the HN(CH3)2/W(110) adsorption system was studied in rev-vdW-DF2, where its shortest N–W bond length between adsorbate and surface equals 2.32 angstrom and its length of the C–N bond in the adsorbed state equals 1.48 angstrom.